formula & symmetry & system & method & remark & substitution energy E$_{sub}$ [eV] \\
\hline
rutile TiO$_{2}$ & - & nickel replacing titanium (Ni$_{Ti}$), substitution level 1/16 & DFT (PBEsol) & - & 7.92 \\
breyite (CaSiO3) & P-1 & Sr substituting for Ca (site 1 of 3), 1 in 6 & SevenNet-0 (machine-learned potential) & - & 0.17 \\
cubic ordered Mg$_{0.75}$Zn$_{0.25}$O & No. 215 & phosphorus replacing oxygen (P$_{O}$), substitution level 1/16 & N12 & - & 7.02 \\
chalcopyrite AgGaTe$_{2}$ & - & tungsten replacing silver (W$_{Ag}$), substitution level 1/8 & r2SCAN+rVV10 & - & 4.22 \\
15R-SiC & - & sulfur replacing carbon (S$_{C}$) (site 2 of 5), substitution level 1/35 & MACE-MPA-0+D3(BJ) (machine-learned potential) & - & 1.42 \\
orthorhombic Zr$_{2}$Ta$_{2}$MoC$_{5}$ & No. 44 & selenium replacing carbon (Se$_{C}$) (site 2 of 5), substitution level 1/15 & r2SCAN+SOC & doubtful: it includes the strain energy of another functional's geometry & 1.05 \\
monoclinic LaAuZn$_{2}$Si & No. 5 & germanium replacing silicon (Ge$_{Si}$), substitution level 1/5 & hybrid DFT (HSE06) & doubtful: it includes the strain energy of another functional's geometry & -0.08 \\
triclinic PbSnSTe & No. 1 & selenium replacing tellurium (Se$_{Te}$) (next to 2 Pb and 4 Sn), substitution level 1/8 & DFT (r2SCAN) & doubtful: it includes the strain energy of another functional's geometry & -0.32 \\
GeSb3Se6 & P1 & Cl substituting for Se (next to 1 Ge and 1 Sb), 1 in 18 & BEEF-vdW & doubtful: it includes the strain energy of another functional's geometry & -0.85 \\
monoclinic ordered In$_{0.375}$Ga$_{0.5}$Al$_{0.125}$Sb & No. 6 & germanium replacing antimony (Ge$_{Sb}$) (site 1 of 8), substitution level 1/16 & DFT (r2SCAN) & - & 0.76 \\
CaLa2Ag6 & P6/mmm & Zr substituting for La, 1 in 6 & DFT (r2SCAN) & - & 1.36 \\
orthorhombic Sr$_{2}$Ni$_{3}$AuSb$_{4}$ & No. 21 & silicon replacing antimony (Si$_{Sb}$) (site 1 of 3), substitution level 1/12 & PET-OMat-S (machine-learned potential) & - & 0.22 \\
tetragonal V$_{2}$Ru$_{3}$Zn & No. 123 & copper replacing ruthenium (Cu$_{Ru}$) (next to 6 Ru and 8 V), substitution level 1/12 & DFT (PBEsol) & - & 0.58 \\
cubic Al & No. 213 & substitutional germanium impurity (Ge$_{Al}$) (site 1 of 2), substitution level 1/40 & SevenNet-0 (machine-learned potential) & - & 0.26 \\
hexagonal Ti$_{5}$Ge$_{3}$ & No. 193 & platinum replacing germanium (Pt$_{Ge}$), substitution level 1/12 & DFT (PBEsol) & - & 0.43 \\
rhombohedral Ru$_{6}$NiAl$_{7}$ & No. 148 & indium replacing aluminum (In$_{Al}$) (next to 2 Ni and 6 Ru), substitution level 1/14 & DFT (PBEsol) & - & 1.85 \\
monoclinic Cu2SiS3 & Cc & In substituting for Si, 1 in 6 & hybrid DFT (HSE06) & doubtful: it includes the strain energy of another functional's geometry & 0.94 \\
Ir2Ni3Cu3Al8 & P4mm & Ag substituting for Cu (next to 8 Al, 1 Cu and 5 Ir), 1 in 6 & PET-MAD-S 1.6 (machine-learned potential) & - & 0.79 \\
tetragonal La$_{2}$RuNi$_{3}$Si$_{4}$ & No. 115 & copper replacing ruthenium (Cu$_{Ru}$), substitution level 1/4 & hybrid DFT (HSE06) & - & 1.40 \\
orthorhombic In$_{2}$GaAl$_{4}$P$_{7}$ & No. 44 & cadmium replacing indium (Cd$_{In}$), substitution level 1/4 & r2SCAN+rVV10 & - & 1.26 \\
monoclinic ZrTi$_{2}$TaN$_{4}$ & No. 10 & tin replacing zirconium (Sn$_{Zr}$), substitution level 1/4 & PET-OMAD-S (machine-learned potential) & - & 6.07 \\
tetragonal Ag$_{6}$GaSn & No. 123 & lead replacing silver (Pb$_{Ag}$) (next to 8 Ag and 4 Ga), substitution level 1/24 & DFT (PBEsol) & doubtful & 0.80 \\
Zn2SiO4 & R-3 & Sb substituting for Zn (site 2 of 2), 1 in 12 & DFT (PBEsol) & - & 3.57 \\
HfTi2Te6 & - & Bi substituting for Ti in a sheet, 1 in 8 & hybrid DFT (HSE06) & - & 2.40 \\
orthorhombic ordered LaAu$_{2}$Ga$_{1.5}$Al$_{0.5}$ & No. 21 & palladium replacing gold (Pd$_{Au}$) (site 2 of 3), substitution level 1/12 & hybrid DFT (HSE06) & - & -0.52 \\
orthorhombic Ba$_{2}$AgGa$_{3}$ & No. 69 & potassium replacing barium (K$_{Ba}$) (next to 2 Ag and 10 Ga), substitution level 1/8 & DFT (r2SCAN) & - & 1.39 \\
rhombohedral Cd$_{5}$ZnTe$_{6}$ & No. 146 & selenium replacing tellurium (Se$_{Te}$) (site 3 of 4), substitution level 1/12 & MACE-MPA-0+D3(BJ) (machine-learned potential) & - & -0.46 \\
tetragonal Mg$_{2}$RuPt$_{9}$ & No. 123 & gold replacing platinum (Au$_{Pt}$) (site 3 of 4), substitution level 1/18 & OFR2 & doubtful: it includes the strain energy of another functional's geometry & 0.36 \\
trigonal TaSi$_{2}$ & No. 151 & tin replacing tantalum (Sn$_{Ta}$), substitution level 1/9 & DFT (r2SCAN) & - & 5.69 \\
chalcopyrite CuAlS$_{2}$ & - & tellurium replacing copper (Te$_{Cu}$), substitution level 1/8 & DFT (PBEsol) & doubtful & 3.05 \\
tetragonal Nb$_{5}$Se$_{4}$ & No. 87 & yttrium replacing niobium (Y$_{Nb}$) (7-fold site), substitution level 1/15 & MACE-MPA-0 (machine-learned potential) & - & -0.63 \\
cubic Nb$_{3}$Rh & No. 223 & hafnium replacing niobium (Hf$_{Nb}$), substitution level 1/24 & PET-MAD-S 1.6 (machine-learned potential) & - & -0.10 \\